Computed values

S1 Se5 Sn2 Zr1 in Cm, free-standing 2D crystal, thickness 1 layer
functional: HSE06+D3
calculated direct band gap: 1.599 eV